| Compound | Case | Method | Remark | Result |
|---|---|---|---|---|
| a-In-Ga-O (cation ratio In:Ga = 1:1) | O atom (bonded to 3 Ga at 1.87 to 2.18 Å), pristine, quenched model 2 | DFT (r2SCAN) | such values missed their lab check; a learned potential made the glass | quadrupole coupling C_Q of ¹⁷O 6.61 MHz; field-gradient asymmetry η 0.42 |
| 180-degree domain wall lying in (010) in ferroelectric Pca21 HfO2 | with the tetragonal pattern reversed and the polar layers shifted by half a cell, at -3% biaxial strain across the polar axis | r²SCAN+rVV10 | not checked against measurements; the cell's two walls differ | wall energy 338.4 mJ/m²; barrier for the whole wall to move one step (with oxygen staying in its cation tetrahedron) 339.0 mJ/m²; field that removes the barrier for the whole wall to move at 0 K (with oxygen staying in its cation tetrahedron) 12 MV/cm |